Computed values

At the hybrid DFT (HSE06) level, ZrRu₅Si₄ (P4/mmm, No. 123) (shear strain of +3.38% between the [001] and [100] directions) shows a calculated VBM–CBM gap of 0.00 eV.
At the HSE06+D3(BJ) level, Zr₃S₂Se₂Te₂ (P3m1, No. 156) (ordered, space group P3m1, 33% unlike pairs) shows a calculated VBM–CBM gap of 0.00 eV.
According to vdW-DF3-opt1, Ti3Ni4Ge4 (Immm) (-0.5% biaxial strain in the (001) plane) has a calculated VBM–CBM gap of 0.00 eV.
At the non-SCC DFTB+LJ (tight binding) level, C₁₀H₁₂N₂ (Cc, No. 9) (external pressure of 2 GPa) shows a calculated VBM–CBM gap of 3.77 eV.